Calculated properties

YScAu2Ge2 [P3m1, No. 156] was studied in DFT-LDA, where its energy of formation equals -0.90 eV/atom.